First-principles data

* Nb₂Se₉ (010)/AlGaAs₂ (100) [zincblende (110)] stack: r²SCAN+rVV10 work of separation (WoS) 0.70 J/m², smallest cross-interface atomic separation 2.40 Å, interfacial dipole energy 0.09 eV
* Pm-3m YMg(110) on P42/mnm TiO2(100): r²SCAN+rVV10 (remark: this method failed a lab check: work of separation) work of separation (WoS) 2.24 J/m²
* Ag (111)/SrSn₂As₂ (0001) stack: r²SCAN+rVV10 work of separation (WoS) 1.01 J/m², smallest cross-interface atomic separation 2.70 Å, work function difference (Ag minus SrSn₂As₂) 0.81 eV
* CuInSe₂ (110)/InGaAs₂ (100) [zincblende (110)] stack: r²SCAN+rVV10 interfacial separation energy per unit area 1.25 J/m², min. cross-interface atomic distance 2.35 Å, dipole at the interface 0.30 eV
* Ta₂C (011̄1)/ZnF₂ (101) stack: r²SCAN+rVV10 (remark: this method failed a lab check: work of separation) work of separation (WoS) 1.55 J/m²
* BeO (101̄0)/AgInS₂ (110) stack: r²SCAN+rVV10 work of separation (WoS) 0.78 J/m², smallest cross-interface atomic separation 2.16 Å, interfacial dipole energy -0.80 eV
* I4/mmm Pa(112) on C2/m NbSb2(10-1): r²SCAN+rVV10 work of separation (WoS) 2.14 J/m², smallest cross-interface atomic separation 2.71 Å, work function difference (Pa minus NbSb₂) -1.35 eV
* TbPO₄ (110)/CaSnF₆ (112̄0) stack: r²SCAN+rVV10 work of separation (WoS) 0.97 J/m², smallest cross-interface atomic separation 2.02 Å, interfacial dipole energy 0.51 eV
* YScO₃ (100)/CuAlSe₂ (110) stack: r²SCAN+rVV10 work of separation (WoS) 1.41 J/m², smallest cross-interface atomic separation 1.76 Å, interfacial dipole energy -1.55 eV
* TaS₂ (0001)/CuAl (001) stack: r²SCAN+rVV10 work of separation (WoS) 1.63 J/m², smallest cross-interface atomic separation 2.27 Å, work function difference (TaS₂ minus CuAl) 2.06 eV
* CdTe (110)/ZnAl₂O₄ (110) stack: r²SCAN+rVV10 work of separation (WoS) 0.52 J/m², smallest cross-interface atomic separation 2.22 Å, interfacial dipole energy -0.59 eV
* TaAs₂ (101̄)/AlP (110) stack: r²SCAN+rVV10 (remark: this method failed a lab check: work of separation) work of separation (WoS) 0.76 J/m²